DFT results

Calculations on MgIrGe (P4/nmm, #129) with HSE03 yield a density of states within about 0.4 eV of the Fermi level of 0.330 states/eV per atom.

With DFT (PBEsol), we obtain for a neutral Mn vacancy (6-fold site) in Mn3Al2B2 (Cmmm) (35-atom cell) a density of states within about 0.4 eV of the Fermi level of 0.595 states/eV per atom, a spin polarisation near the Fermi level of -29.42 %, a net spin moment of the cell of 7.436 μB and a largest spin moment on one atom of 2.001 μB.

Calculations on SnGe₁₁ (R3, #146) with GFN1-xTB (tight binding) yield a density of states within about 0.4 eV of the Fermi level of 0.106 states/eV per atom.

Calculations on PbCdSn₂TeSe₃ (Pmmm, #47) with DFT (PBEsol) yield a density of states within about 0.4 eV of the Fermi level of 0.116 states/eV per atom, a shear modulus (Hill average) of 26.02 GPa, a Young's modulus (Hill average) of 67.54 GPa, an energy of mixing from PbCdSn2Se4 and PbCdSn2Te4 in the Pmmm structure of 10.95 meV/atom, a Poisson's ratio (Hill average) of 0.298 and a longitudinal speed of sound in a polycrystal of 3.570 km/s.